formula	symmetry	theory	mean atomic volume [Å³/atom]
orthorhombic YGaN2	Pmc21	r2SCAN	14
Sc2PbS	R-3m	r2SCAN	21